Simulation summary

delafossite CuCoO2 (R-3m)
functional: r²SCAN+U
wavenumber of the highest-lying longitudinal polar phonon: 766 cm⁻¹

(NH$_4$)$_2$In$_2$B$_2$P$_4$O$_{16}$(OH)$_2$ (P$\bar{1}$)
functional: r²SCAN
wavenumber of the highest-lying longitudinal polar phonon: 3623 cm⁻¹

CaLaAsS (R3m)
functional: r²SCAN and r²SCAN+rVV10
wavenumber of the highest-lying longitudinal polar phonon: 281 cm⁻¹

Hf$_2$TiNi$_4$Sb$_4$ (I$\bar{4}$2m)
functional: r²SCAN
wavenumber of the highest-lying longitudinal polar phonon: 272 cm⁻¹

Dy$_2$GeO$_5$ (C2/c)
functional: r²SCAN
wavenumber of the highest-lying longitudinal polar phonon: 864 cm⁻¹

La$_2$N$_2$Te (C2/c)
functional: r²SCAN
wavenumber of the highest-lying longitudinal polar phonon: 494 cm⁻¹

NiTi$_2$O$_2$(PO$_4$)$_2$ (P2$_1$/c)
functional: r²SCAN+U and HSE06
wavenumber of the highest-lying longitudinal polar phonon: 1220 cm⁻¹

α-tellurium dioxide (P4$_1$2$_1$2)
functional: r²SCAN
wavenumber of the highest-lying longitudinal polar phonon: 800 cm⁻¹

PbCl2-type barium bromide
functional: r²SCAN and r²SCAN+rVV10
wavenumber of the highest-lying longitudinal polar phonon: 171 cm⁻¹

rubidium 2-thiobarbiturate (C2/m)
functional: r²SCAN
wavenumber of the highest-lying longitudinal polar phonon: 3222 cm⁻¹

Sr5B4TeO14 (P4/mnc)
functional: r²SCAN
wavenumber of the highest-lying longitudinal polar phonon: 1481 cm⁻¹

MgPt(BO3)2 (R-3)
functional: r²SCAN
wavenumber of the highest-lying longitudinal polar phonon: 1382 cm⁻¹